Computed values

According to r²SCAN, Tm2C2Te (space group C2/c) (remark: 4f moments left out) has a net magnetic moment of 0.00 μB per atom.

At the HSE level, β-Bi2Ti4O11 shows an assured density-of-states mass of the electrons in HSE06 of 1.02 mₑ and a least vertical distance from the electrons' band to the next, near its edge, in HSE06, up to 5 eV of 0.15 eV.

According to HSE06 with spin-orbit coupling where it matters, at 300 K, rhombohedral CdCN2 (space group R-3m) has a density-of-states mass of the electrons in HSE06 of 1.47 mₑ.

At the r²SCAN level, hexagonal Cr47C48Sb (space group P-62m) shows a formation energy of 0.15 eV per atom.

At the r²SCAN+rVV10 level, the (110) surface plane of orthorhombic PbGeS2 (space group Pmc2_1) shows an ionization potential of 4.88 eV.

At the HSE level, monoclinic BaPd2S4 (space group P2_1/m) shows a calculated least direct gap of 1.99 eV and a calculated band gap with spin-orbit coupling of 1.79 eV.

According to the study of a defect in HSE06 (with r²SCAN+rVV10's lattice and size correction), a tantalum-on-germanium substitution (Ta_Ge) in monoclinic ordered CdGeAs1.5P0.5 (space group C2) has a defect's deepest level by HSE06, from the nearer band edge of 0.37 eV and a Ta's donor level below the conduction-band bottom, by HSE06 of 0.37 eV.

According to G0W0 from r²SCAN, orthorhombic Y2TiO5 has a calculated excess of the least direct gap over the band gap by G0W0, before the exciton of 0.18 eV.

At the r²SCAN level, Ca7Hf12SnO32 (space group Cm) shows a net magnetic moment of 0.00 μB per atom.

According to HSE, MgCd15O16 (space group Im-3m) has a formation energy of -1.13 eV per atom.

According to r²SCANh, Cu16In7Al8BSe16S16 (space group P1) has a formation energy of -0.75 eV per atom.

At the r²SCAN level, a neutral O vacancy in K4Ta3O10 (space group I4/mmm) (O-rich) shows a formation energy of -0.41 eV.

At the HSE level, trigonal TlIn11(PF6)12 (space group P-3m1) shows a calculated band gap of 5.70 eV.

At the the study of doping limits (r²SCAN, against HSE06's band edges) level, tetragonal ZnBeSe2 (space group I-42d) shows a n-type doping limit below the conduction-band bottom of 0.86 eV and a p-type doping limit above the valence-band top of -0.51 eV.

According to r²SCAN, the (11-23) surface plane of rhombohedral Sr3Co2O6 (space group R-3c) has a work function of 4.26 eV.

At the r²SCAN level, orthorhombic SrNi5As3 (space group Cmcm) shows a formation energy of -0.56 eV per atom.

According to r²SCAN+rVV10, the (011) surface plane of monoclinic CsSrAsTe3 (space group P2_1/c) has a surface energy of 0.33 J/m².

At the r²SCAN+rVV10 level, tetragonal La4Sb3Cl (space group I4/mmm) shows a shear modulus of 31 GPa and a Young's modulus of 79 GPa.

At the r²SCAN+D4 level, monoclinic GeAs shows a formation energy of -0.06 eV per atom.

At the r²SCAN level, orthorhombic Ti3Bi (space group Cmcm) shows a volume of 18.8 Å³ per atom.

At the r²SCAN+rVV10 level, tetragonal AgZn2InTe4 (space group I-42m) shows a calculated least direct gap of 1.08 eV.

According to HSE, monoclinic KHoW2O8 (space group C2/c) has a formation energy of -2.58 eV per atom.

According to r²SCAN+D4, Bi3SbTe6 (space group Cm) has a formation energy of -0.24 eV per atom.

According to G0W0 from r²SCAN (with r²SCAN's spin-orbit coupling added), tetragonal Ba4SbAsO (space group I4mm) has a calculated least direct gap by G0W0 with spin-orbit coupling of 1.41 eV and a calculated excess of the least direct gap over the band gap by G0W0 with spin-orbit coupling of 0.00 eV.

At the r²SCAN level, tetragonal VNi4Zn3 (space group I4/mmm) shows a density of 8.46 g/cm³, an energy above competing phases of 81 meV/atom, a cohesive energy of 3.62 eV/atom and a states at Fermi level of 0.61 per eV per atom.

At the r²SCAN level, orthorhombic Na2GdCl5 (space group Pnma) (remark: the magnetic order is undecided) shows a net magnetic moment of 0.88 μB per atom.

At the r²SCAN level, cubic K3SbS3 (space group P2_13) shows a bulk modulus of 18 GPa.

At the PBEsol+U+V level, MnFe3O5 (space group Cmcm) (element: Mn) shows a mean U by linear response of 6.32 eV, a mean V to the ligands by linear response of 0.74 eV and a d share of the valence-band top by PBEsol+U+V of 27 %.

According to r²SCAN+U, tetragonal PdCrTiO6 (space group P4_2nm) has a shear modulus of 88 GPa and a Young's modulus of 233 GPa.

At the r²SCAN level, a dilute Cd solute in Ir3Si2 (space group P-3m1) shows a heat of solution of Cd of 2.18 eV, a heat of solution of Cd at saturation of 2.22 eV and a change of volume by one atom of Cd of 7.4 Å³.

According to a hydrogen-like model (on r²SCAN+rVV10's band mass), a cadmium-on-bismuth substitution (Cd_Bi) in trigonal Bi4As2Se3 (space group P-3m1) (remark: a hydrogen-like estimate) has a defect's acceptor level, above the valence-band top of 0.00 eV and a defect's deepest level, from the nearer band edge of 0.00 eV.

According to r²SCAN, monoclinic ordered CuInTe0.5S1.5 (space group C2) has a volume of 23.2 Å³ per atom.